1. rhombohedral HgPbF6 (space group R-3, #148): LDA computed direct band gap 1.348 eV
2. trigonal Al2AsSb (space group P3m1, #156), at 1 GPa: HSE06 computed direct band gap 1.020 eV
3. monoclinic Rb2PdAsP (space group P21/m, #11), (001) in-plane biaxial strain of +1.2%: DD-RSH-CAM computed direct band gap 2.344 eV
4. trigonal ZnS (space group P3m1, #156), (10-10) in-plane biaxial strain of -1.5%, no out-of-plane cell relaxation: HSE06 computed direct band gap 3.450 eV, elastic strain energy 5.084 meV per atom, direction-averaged in-plane stress σ_ip (positive for tension) -2.802 GPa; vs experiment: unstrained ZnS (sphalerite, F-43m): band gap = 3.54 eV (298 K)